Simulation summary

DFT (PBEsol) gives Cd2InAsO2 in I4/mmm a DOS near E_F (about ±0.2 eV) of 0.121 states/eV per atom.
DFT (PBEsol) predicts that a 2D form of Cr4S3OBr4 (biaxially strained in plane by +1%) (remark: doubtful) has an E_vac − E_VBM of 5.6 eV.
DFT (PBEsol) predicts that CuNi2O4 in Fd-3m has a compression modulus of 207 GPa.
DFT (PBE) gives InScO3 in R3c, No. 161 an elastic constant C13 of 105.3 GPa, an elastic constant C33 of 219.7 GPa and an elastic constant C44 of 66.53 GPa.